Calculated properties

Compound	Symmetry	System	Method	Remark	Formation energy [eV per atom]
Sc4Te2VZr2	#38	-	PET-MAD-S 1.6 (machine-learned potential)	-	-0.6
CGe2Pb2Sn	#119	-	rev-vdW-DF2	doubtful: it includes the strain energy of another functional's geometry	0.7
S4Se2Sn3	#8	2D form, thickness 1 layer	PET-OMat-S+D3(BJ) (machine-learned potential)	-	-0.4
Hf4S3SeTe4	#156	-	LDA	doubtful: it includes the strain energy of another functional's geometry	-1.2
Al5CuIrNi2Pt	#8	-	PBE	-	-0.6
AlAs2Ga4PSb2	#8	-	revPBE+D3(BJ)	doubtful: it includes the strain energy of another functional's geometry	-0.2
Mg3PbSe6Sn2	#12	-	PBEsol	doubtful: it includes the strain energy of another functional's geometry	-0.8
Al2AsSb	#26	-	WC	doubtful: it includes the strain energy of another functional's geometry	-0.3